* the gas-phase protolysis Al(CH3)3 + HN(CH3)2 → Al(N(CH3)2)(CH3)2 + CH4: transition-state theory with Eckart tunneling on PBE0-D3(BJ)//ωB97X-D3(BJ) (remark: the same calculation in ωB97M-V missed its lab check on rates) base-10 logarithm of the limiting high-pressure rate constant k$_{∞}$ in cm³ molecule⁻¹ s⁻¹ at 100 °C -14.9, base-10 logarithm of the limiting high-pressure rate constant k$_{∞}$ in cm³ molecule⁻¹ s⁻¹ at 200 °C -14.8, base-10 logarithm of the limiting high-pressure rate constant k$_{∞}$ in cm³ molecule⁻¹ s⁻¹ at 300 °C -14.7, base-10 logarithm of the limiting high-pressure rate constant k$_{∞}$ in cm³ molecule⁻¹ s⁻¹ at 400 °C -14.6
* the gas-phase ligand exchange IrH(CO)4 + SiH2Cl2 → IrCl(CO)4 + SiH3Cl: transition-state theory with Eckart tunneling on PW6B95-D3(BJ)//ωB97X-D3(BJ) (remark: not checked against measurements; part of the path wasn't followed, so the barrier may be higher) base-10 logarithm of the limiting high-pressure rate constant k$_{∞}$ in cm³ molecule⁻¹ s⁻¹ at 100 °C -36.7, base-10 logarithm of the limiting high-pressure rate constant k$_{∞}$ in cm³ molecule⁻¹ s⁻¹ at 200 °C -31.9, base-10 logarithm of the limiting high-pressure rate constant k$_{∞}$ in cm³ molecule⁻¹ s⁻¹ at 300 °C -28.8, base-10 logarithm of the limiting high-pressure rate constant k$_{∞}$ in cm³ molecule⁻¹ s⁻¹ at 400 °C -26.6
* gas-phase addition MoO2(acac)2 + H2 → MoH(O)(acac)2(OH), acac: acetylacetonate: transition-state theory with Eckart tunneling on r2SCAN-D4//ωB97X-D3(BJ) (remark: not checked against measurements; may be far slower at low pressure) base-10 logarithm of the limiting high-pressure rate constant k$_{∞}$ in cm³ molecule⁻¹ s⁻¹ at 100 °C -39.3, base-10 logarithm of the limiting high-pressure rate constant k$_{∞}$ in cm³ molecule⁻¹ s⁻¹ at 200 °C -33.9, base-10 logarithm of the limiting high-pressure rate constant k$_{∞}$ in cm³ molecule⁻¹ s⁻¹ at 300 °C -30.3, base-10 logarithm of the limiting high-pressure rate constant k$_{∞}$ in cm³ molecule⁻¹ s⁻¹ at 400 °C -27.7
* gas-phase formation of ZrClF$_{3}$ and SiH$_{2}$ClF from ZrF$_{4}$ and SiH$_{2}$Cl$_{2}$ via ligand exchange: transition-state theory with Eckart tunneling on r2SCAN-D4//ωB97X-D3(BJ) (remark: not checked against measurements) base-10 logarithm of the limiting high-pressure rate constant k$_{∞}$ in cm³ molecule⁻¹ s⁻¹ at 100 °C -18.7, base-10 logarithm of the limiting high-pressure rate constant k$_{∞}$ in cm³ molecule⁻¹ s⁻¹ at 200 °C -17.7, base-10 logarithm of the limiting high-pressure rate constant k$_{∞}$ in cm³ molecule⁻¹ s⁻¹ at 300 °C -17.1, base-10 logarithm of the limiting high-pressure rate constant k$_{∞}$ in cm³ molecule⁻¹ s⁻¹ at 400 °C -16.6
* gas-phase reaction CH3CH2SH + SiH(OSiH3)3 → H2 + Si(OSiH3)3(SCH2CH3), second reactant: a molecular model of a hydride; surface modeled: silica: transition-state theory with Eckart tunneling on r2SCAN-D4//ωB97X-D3(BJ) (remark: not checked against measurements) base-10 logarithm of the limiting high-pressure rate constant k$_{∞}$ in cm³ molecule⁻¹ s⁻¹ at 100 °C -38.9, base-10 logarithm of the limiting high-pressure rate constant k$_{∞}$ in cm³ molecule⁻¹ s⁻¹ at 200 °C -34.2, base-10 logarithm of the limiting high-pressure rate constant k$_{∞}$ in cm³ molecule⁻¹ s⁻¹ at 300 °C -31.0, base-10 logarithm of the limiting high-pressure rate constant k$_{∞}$ in cm³ molecule⁻¹ s⁻¹ at 400 °C -28.7
* protonolysis reaction In(CH$_{3}$)$_{3}$(g) + HI(g) → In(CH$_{3}$)$_{2}$I(g) + CH$_{4}$(g): transition-state theory with Eckart tunneling on CCSD(T)//ωB97X-D3(BJ) (remark: the same calculation in ωB97M-V missed its lab check on rates; its basis overbinds saddles with such heavy atoms, so the barrier is probably too low) base-10 logarithm of the limiting high-pressure rate constant k$_{∞}$ in cm³ molecule⁻¹ s⁻¹ at 100 °C -14.8, base-10 logarithm of the limiting high-pressure rate constant k$_{∞}$ in cm³ molecule⁻¹ s⁻¹ at 200 °C -14.5, base-10 logarithm of the limiting high-pressure rate constant k$_{∞}$ in cm³ molecule⁻¹ s⁻¹ at 300 °C -14.3, base-10 logarithm of the limiting high-pressure rate constant k$_{∞}$ in cm³ molecule⁻¹ s⁻¹ at 400 °C -14.2
* the gas-phase reaction NH3 + cyclo[NHSiH2NHSiH2] → NH2SiH2NHSiH2NH2, second reactant: a molecular model of a silazane ring of two Si; surface modeled: silicon nitride: transition-state theory with Eckart tunneling on CCSD(T)//ωB97X-D3(BJ) (remark: not checked against measurements; a structure keeps a stray imaginary mode) base-10 logarithm of the limiting high-pressure rate constant k$_{∞}$ in cm³ molecule⁻¹ s⁻¹ at 100 °C -23.0, base-10 logarithm of the limiting high-pressure rate constant k$_{∞}$ in cm³ molecule⁻¹ s⁻¹ at 200 °C -21.0, base-10 logarithm of the limiting high-pressure rate constant k$_{∞}$ in cm³ molecule⁻¹ s⁻¹ at 300 °C -19.6, base-10 logarithm of the limiting high-pressure rate constant k$_{∞}$ in cm³ molecule⁻¹ s⁻¹ at 400 °C -18.6
* gas-phase formation of In(SiH$_{3}$)Cl$_{2}$ and SiH$_{3}$Cl from InCl$_{3}$ and Si$_{2}$H$_{6}$ by silylation: transition-state theory with Eckart tunneling on PW6B95-D3(BJ)//ωB97X-D3(BJ) (remark: not checked against measurements) base-10 logarithm of the limiting high-pressure rate constant k$_{∞}$ in cm³ molecule⁻¹ s⁻¹ at 100 °C -27.7, base-10 logarithm of the limiting high-pressure rate constant k$_{∞}$ in cm³ molecule⁻¹ s⁻¹ at 200 °C -24.9, base-10 logarithm of the limiting high-pressure rate constant k$_{∞}$ in cm³ molecule⁻¹ s⁻¹ at 300 °C -23.0, base-10 logarithm of the limiting high-pressure rate constant k$_{∞}$ in cm³ molecule⁻¹ s⁻¹ at 400 °C -21.6
* gas-phase addition Ta((CH3)3CN)(N(CH3)2)3 + SiH4 → TaH(SiH3NC(CH3)3)(N(CH3)2)3: transition-state theory with Eckart tunneling on PBE0-D3(BJ)//ωB97X-D3(BJ) (remark: not checked against measurements; may be far slower at low pressure) base-10 logarithm of the limiting high-pressure rate constant k$_{∞}$ in cm³ molecule⁻¹ s⁻¹ at 100 °C -19.9, base-10 logarithm of the limiting high-pressure rate constant k$_{∞}$ in cm³ molecule⁻¹ s⁻¹ at 200 °C -18.7, base-10 logarithm of the limiting high-pressure rate constant k$_{∞}$ in cm³ molecule⁻¹ s⁻¹ at 300 °C -17.8, base-10 logarithm of the limiting high-pressure rate constant k$_{∞}$ in cm³ molecule⁻¹ s⁻¹ at 400 °C -17.2
* gas-phase formation of HfCl$_{3}$I and SiH$_{2}$ClI from HfCl$_{4}$ and SiH$_{2}$I$_{2}$ via ligand exchange: transition-state theory with Eckart tunneling on PW6B95-D3(BJ)//ωB97X-D3(BJ) (remark: not checked against measurements) base-10 logarithm of the limiting high-pressure rate constant k$_{∞}$ in cm³ molecule⁻¹ s⁻¹ at 100 °C -25.0, base-10 logarithm of the limiting high-pressure rate constant k$_{∞}$ in cm³ molecule⁻¹ s⁻¹ at 200 °C -22.8, base-10 logarithm of the limiting high-pressure rate constant k$_{∞}$ in cm³ molecule⁻¹ s⁻¹ at 300 °C -21.4, base-10 logarithm of the limiting high-pressure rate constant k$_{∞}$ in cm³ molecule⁻¹ s⁻¹ at 400 °C -20.4
* the gas-phase ligand exchange ZrCl4 + SiH(CH3)3 → ZrHCl3 + SiCl(CH3)3: transition-state theory with Eckart tunneling on PW6B95-D3(BJ)//ωB97X-D3(BJ) (remark: not checked against measurements) base-10 logarithm of the limiting high-pressure rate constant k$_{∞}$ in cm³ molecule⁻¹ s⁻¹ at 100 °C -26.8, base-10 logarithm of the limiting high-pressure rate constant k$_{∞}$ in cm³ molecule⁻¹ s⁻¹ at 200 °C -24.2, base-10 logarithm of the limiting high-pressure rate constant k$_{∞}$ in cm³ molecule⁻¹ s⁻¹ at 300 °C -22.5, base-10 logarithm of the limiting high-pressure rate constant k$_{∞}$ in cm³ molecule⁻¹ s⁻¹ at 400 °C -21.3
* gas-phase formation of BCl(CH$_{3}$)$_{2}$ and SiH$_{2}$ClCH$_{3}$ from B(CH$_{3}$)$_{3}$ and SiH$_{2}$Cl$_{2}$ via ligand exchange: transition-state theory with Eckart tunneling on PBE0-D3(BJ)//ωB97X-D3(BJ) (remark: not checked against measurements) base-10 logarithm of the limiting high-pressure rate constant k$_{∞}$ in cm³ molecule⁻¹ s⁻¹ at 100 °C -37.3, base-10 logarithm of the limiting high-pressure rate constant k$_{∞}$ in cm³ molecule⁻¹ s⁻¹ at 200 °C -32.6, base-10 logarithm of the limiting high-pressure rate constant k$_{∞}$ in cm³ molecule⁻¹ s⁻¹ at 300 °C -29.5, base-10 logarithm of the limiting high-pressure rate constant k$_{∞}$ in cm³ molecule⁻¹ s⁻¹ at 400 °C -27.3